Formula	Symmetry	Method	Energy difference between the lowest direct and fundamental quasiparticle gaps (G₀W₀, r²SCAN starting point) [eV]
hexagonal Y2O2S	P-3m1	G0W0 from r2SCAN	0.10